DFT results

Crystal; Symmetry; Method; Result
LaCeCu2Bi2Sb2; P4mm, No. 99; r²SCAN+rVV10; "La 5d electron count per atom (filled states) 2.2; La 4f electron count per atom (filled states) 0.2; occupied La 4f band centre relative to EF -1.56 eV; Ce 5d electron count per atom (filled states) 2.3; Ce 4f electron count per atom (filled states) 1.2; occupied Ce 4f band centre relative to EF -0.40 eV"
TbAgPb; P63mc; r2SCAN; "abs. cross section per particle volume (small sphere in water, 400–700 nm) 12 μm²/μm³; abs. cross section per particle volume (small sphere in water, 700–1350 nm) 2.8 μm²/μm³"
Cs2TeI2Cl4; I4/mmm, No. 139; r²SCAN+rVV10; "m*_DOS (electrons) 1.2 m_0; conduction band effective density of states Nc at 300 K 3.4e+19 cm⁻³; CB1–CB2 separation 1.10 eV; hole mass 1.9 m_0; hole DOS mass mdh 2.5 m_0; effective density of states for holes at T = 300 K 9.8e+19 cm⁻³"
BaBr2·H2O; Pnma, No. 62; r2SCAN; "nearest-neighbour O–H distance 0.97 Å; nearest-neighbour H–Br distance 2.63 Å; nearest-neighbour Ba–O distance 2.84 Å"
ZnNpF6; Fm-3m; r2SCAN; enthalpy of formation -3.43 eV/atom
Y5MgAg4; P4/mmm, No. 123; r2SCAN; "zz component of the Mg electric-field-gradient tensor in its principal axis system 0.10 ×10²¹ V/m²; ηQ(Mg) 0.00; Mg quadrupolar coupling constant CQ (absolute value) 0.502 MHz; highest nuclear quadrupole resonance frequency of magnesium 0.151 MHz"
CoSiC4O4F3; Cmce; r²SCAN+U+rVV10; magnetic moment 0.00 Bohr magnetons per atom
Na3YU2Se6; C2/m; r²SCAN+rVV10 shifted to the HSE06 gap; "589 nm refractive index along an indicatrix axis inclined at 43° to a 2.14; n (λ = 589 nm, E at 44° to b) 2.40; principal index of refraction at λ = 589 nm with vibration direction 28° from c 2.34"
BaAl4As2O12; I4/m, No. 87; r2SCAN; "m*_DOS (electrons) 0.58 m_0; conduction band effective density of states Nc at 300 K 1.1e+19 cm⁻³; CB1–CB2 separation 0.33 eV; hole mass 2.5 m_0; hole DOS mass mdh 2.4 m_0; effective density of states for holes at T = 300 K 9.3e+19 cm⁻³"
La3MnS6; Cmc21, No. 36; r²SCAN+rVV10; "average Bader charge of La 1.94 e; average Bader charge of Mn 1.26 e; average Bader charge of S -1.18 e"
C3H9Cl3GaOP; Cc, No. 9; r²SCAN+rVV10 shifted to the HSE06 gap; "direct-transition absorption onset at α = 1 × 10⁴ cm⁻¹ 6.70 eV; calculated blueshift of the absorption onset from the bandgap 0.14 eV; direct-transition absorption onset at α = 10 × 10⁴ cm⁻¹ 7.08 eV; optical absorption coefficient for vertical transitions at a wavelength of 589 nm 0.00 per μm; ideal PCE at 0.5 μm absorber thickness (direct transitions only) 0.0 %"
Zr2AgIn; I4/mmm, No. 139; r2SCAN; "stiffness coefficient c11 133 GPa; stiffness coefficient c12 70.7 GPa; stiffness coefficient c13 83.0 GPa; stiffness coefficient c33 147 GPa; stiffness coefficient c44 79.3 GPa; stiffness coefficient c66 45.4 GPa"